DFT results

According to GGA-PBE, a neutral H vacancy (V_H) (site 2 of 2) in ordered Rb0.5Na0.5HO (Pm, monoclinic) (48-atom cell, from the pure elements) has a formation enthalpy of 2.76 eV. At the MACE-MPA-0 (machine-learned potential) level, a neutral Co-on-Cu antisite in CuCo2S4 (I41/amd) (28-atom cell, from the pure elements) shows a formation enthalpy of -0.08 eV. At the RPBE level, a neutral Te vacancy (V_Te) in ordered GeS0.5Te0.5 (Cm, monoclinic) (36-atom cell, from the pure elements) (remark: doubtful: it includes the strain energy of another functional's geometry) shows a formation enthalpy of 1.73 eV. At the PET-OMAD-S (machine-learned potential) level, a neutral Ti vacancy (V_Ti) in Zr2TiPtSi4 (Pm, monoclinic) (32-atom cell, from the pure elements) shows a formation enthalpy of 2.16 eV. According to SevenNet-l3i5 (machine-learned potential), a neutral Se vacancy (V_Se) (site 1 of 2) in Hf3SSe2Te3 (P3m1, trigonal) (36-atom cell, from the pure elements) (remark: doubtful: it includes the strain energy of another functional's geometry) has a formation enthalpy of 3.44 eV. At the GGA-PBE level, a neutral In-on-Ga antisite defect (In_Ga) in ordered In0.75Ga0.25N (Pm, monoclinic) (32-atom cell, from the pure elements) shows a formation enthalpy of 0.84 eV. According to PBE+D3(BJ), a neutral Se vacancy (Vac_Se) (site 3 of 3) in MoVSSe3 (P3m1, trigonal) (24-atom cell, from the pure elements) has a formation enthalpy of 2.99 eV. According to MACE-MPA-0 (machine-learned potential), a neutral Al-on-Ga antisite defect (Al_Ga) (site 2 of 2) in ordered In0.5GaAl0.5O3 (R3, rhombohedral) (40-atom cell, from the pure elements) has a formation enthalpy of -2.81 eV. According to MACE-MPA-0 (machine-learned potential), a neutral Te vacancy (site 2 of 5) in Ga7Te10 (R32) (34-atom cell, Te-rich) has a formation enthalpy of 1.24 eV. According to GGA-PBEsol, a neutral Hg-on-Cd antisite defect (Hg_Cd) (next to 1 S and 3 Se) in Cd2HgS2Se (P3m1, trigonal) (24-atom cell, from the pure elements) (remark: doubtful: it includes the strain energy of another functional's geometry) has a formation enthalpy of 0.76 eV. According to MACE-MPA-0 (machine-learned potential), a neutral C self-interstitial (C_i) in TiSiC2 (P63mc, hexagonal) (32-atom cell, from the pure elements) has a formation enthalpy of 1.21 eV. At the WC level, a neutral Ti vacancy (V_Ti) in ordered Zr0.25Ti0.75N (Pm-3m, cubic) (32-atom cell, from the pure elements) (remark: doubtful: it includes the strain energy of another functional's geometry) shows a formation enthalpy of 3.69 eV. According to r²SCAN, a neutral In vacancy (V_In) (site 4 of 5) in a sheet of In5GaSe6 (36-atom cell, from the pure elements) has a formation enthalpy of 2.81 eV. At the GGA-PBE level, a neutral W self-interstitial (W_i) in ordered W0.5Mo0.5S0.5Te1.5 (P3m1, trigonal) (24-atom cell, from the pure elements) (remark: doubtful: it includes the strain energy of another functional's geometry) shows a formation enthalpy of 4.67 eV. According to MACE-MPA-0 (machine-learned potential), a neutral Ti vacancy (V_Ti) (site 2 of 2) in HfTi2GeO8 (Cmm2, orthorhombic) (24-atom cell, from the pure elements) has a formation enthalpy of 14.23 eV. According to PET-OMAD-S (machine-learned potential), a neutral C vacancy (V_C) (site 3 of 3) in Al8BC5 (R-3m, rhombohedral) (42-atom cell, from the pure elements) has a formation enthalpy of 1.39 eV. At the MACE-MPA-0 (machine-learned potential) level, a neutral Nb vacancy (V_Nb) in TiTa2NbC4 (R3m, rhombohedral) (32-atom cell, from the pure elements) shows a formation enthalpy of 5.24 eV. At the LDA level, a neutral N vacancy (next to 3 Ti and 3 Zr) in HfZrTiN3 (P3m1) (24-atom cell, from the pure elements) shows a formation enthalpy of 3.69 eV. At the MACE-MPA-0 (machine-learned potential) level, a neutral Ta-on-Nb antisite defect (Ta_Nb) in ordered HfTa0.5Nb0.5C2 (P2/m, monoclinic) (32-atom cell, from the pure elements) shows a formation enthalpy of -0.33 eV. According to GGA-PBEsol, a neutral Ga-on-B antisite defect (Ga_B) (site 2 of 5) in ordered LuAl0.5Ga0.5B4 (Amm2, orthorhombic) (24-atom cell, from the pure elements) has a formation enthalpy of 3.88 eV. At the BLYP level, a neutral C-on-Ge antisite defect (C_Ge) in Si4GeC3 (P-43m, cubic) (32-atom cell, from the pure elements) (remark: doubtful: it includes the strain energy of another functional's geometry) shows a formation enthalpy of -4.36 eV. According to PET-OMat-S (machine-learned potential), a neutral interstitial N atom (N_i) in ε-FeSi-type NiSi (32-atom cell, Ni-rich) has a formation enthalpy of 1.20 eV. According to r²SCAN, a neutral Hf vacancy (V_Hf) (site 1 of 2) in ordered Hf0.6Zr0.4N (R-3m, rhombohedral) (40-atom cell, from the pure elements) (remark: doubtful) has a formation enthalpy of 2.54 eV. According to GGA-PBEsol, a neutral Te self-interstitial (Te_i) in GeSb2Te4 (R3m, rhombohedral) (28-atom cell, from the pure elements) (remark: doubtful: it includes the strain energy of another functional's geometry) has a formation enthalpy of 1.57 eV.